Formula & Symmetry & Case & Theory & Distance between the film's outermost nuclei other than H [Å] & Shortest distance between two atoms other than H [Å] \\
\hline
2H-Ge & - & (11$\bar{2}$0) surface, hydrogen-terminated film, 16.2 Å thick & GGA-PBE & 14.06 & 2.460 \\
SiGe & P$\bar{6}$m2 & (11$\bar{2}$0) surface, hydrogen-terminated film, 11.7 Å thick & r²SCAN & 9.728 & 2.354 \\
4H-SiC & - & (10$\bar{1}$0) surface, hydrogen-terminated film, 8.0 Å thick & GGA-PBE & 7.135 & 1.887 \\
Si & - & (110) surface, hydrogen-terminated film, 7.7 Å thick & GGA-PBEsol & 5.730 & 2.343 \\